DFT results

LaIrSn3 (space group I4mm), (100) surface, 9.5 Å film by r2SCAN+SOC => surface formation energy 0.8 J/m²
FeCo₃Ni₁₂ (space group Amm2) by EAM (force field) => average volume per atom 11 Å³ per atom
TaMo₇Ga₄C₄ (space group Aem2), two solute atoms far from each other by hybrid DFT (HSE06) => density of states within about 0.4 eV of the Fermi energy 0.442 states/eV per atom
In₆P₅As (space group C2) by DFT (PBEsol) => reciprocal of the direction-averaged inverse hole effective mass 0.084 mₑ, isotropic shear modulus μ (Hill approximation) 31.31 GPa, isotropic Young's modulus in the Voigt–Reuss–Hill (VRH) scheme 80.93 GPa, VRH Poisson's ratio 0.292, Vickers hardness (empirical model) 4.728 GPa
Mg₂PbMnO₆ (space group R3), Sb-for-Mg substitution (Sb_Mg) (site 1 of 2), 1 of 8 replaced by MS-PBEl (remark: doubtful: it includes the strain energy of another functional's geometry) => substitution energy E_sub 2.3 eV
MoPt3 (space group P63/mmc) by OFR2 => density of states within about 0.4 eV of the Fermi energy 0.790 states/eV per atom
As (space group P-3m1), freestanding sheet, 4-layer stack by r2SCAN+D3(BJ) => ionization potential 4.7 eV
Fe2NiGa (space group F-43m), (110) surface, 8.0 Å film by DFT (r2SCAN) => average nearest-neighbour interatomic distance 2.429 Å, extent of the slab's atomic coordinates along the surface normal 6.352 Å, minimum interatomic distance 2.405 Å